Compound & Space group & System & Functional & Remark & Result & experimental value \\
\hline
(010)-oriented In2Ga2Sr surface & Imm2 & thickness t = 4.9 Å & PET-OMat-S (machine-learned potential) & - & surface formation energy 0.48 J m-2 & - \\
MoTaS4 & P-6m2 & Cl substituting for S (Cl_S) (next to 3 Ta), 1/16 substitution & PBE+D3(BJ) & - & unit-cell edge length a 3.224 angstrom; c-axis lattice parameter 12.08 angstrom; doped-site bond distance d_avg, averaged over the 3 nearest neighbours 2.538 angstrom; change in cell volume per atom 0.333 % & - \\
AlNi2As & Pmn21 & - & PET-OMat-S (machine-learned potential) & - & cell volume per atom 13.4 Å^3/atom & - \\
(010)-oriented Al6NbTa surface & C2/m & thickness t = 9.6 Å & PBEsol & - & nearest-neighbor distance averaged over all atoms 2.688 angstrom; vertical distance between the film's topmost and bottommost nuclei 7.702 angstrom; minimum interatomic distance 2.643 angstrom & - \\
Hg2PBr & R3m & two-dimensional crystal, 1-layer-thick film & PBE+D4 & - & cleavage energy Ecl 0.29 J m-2 & - \\
CuNi2Co2 & Immm & - & EAM (force field) & - & lowest optical phonon frequency at Γ (imaginary shown as negative) 103.3 cm-1 & - \\
GaP (gallium(III) phosphide) & C2/m & neutral Ga self-interstitial (Ga_i), (11-20)-oriented, in-plane biaxial strain of -1%, supercell size 36 atoms & LDA & - & theoretical largest energy gap near the Fermi level 0.759 eV; theoretical HOMO-LUMO gap 0.000 eV & undoped GaP (phase not stated): band gap = 2.32 eV (77 K, indirect) \\
PbGeBr2I2 & P2/m & - & HSE03 & - & theoretical energy band gap 2.44 eV & - \\
AlB3N4 & - & sheet & PBE+D3 & - & highest Γ-point phonon frequency of the simulation cell 1282 cm-1 & - \\
Zn5SeTe4 & R3m & - & PBE & - & theoretical energy band gap 0.92 eV & - \\
SnTiBiNaO6 & R3 & - & PBE & doubtful: it includes the strain energy of another functional's geometry & ΔE_mix vs. R3 NaBiTi2O6 and R3 NaBiSn2O6 17.41 meV/atom & - \\
Al2PAs & R3m & neutral H interstitial (H_i), supercell size: 28 atoms, reference: pure elements & PBEsol & - & ΔEf 1.77 eV & - \\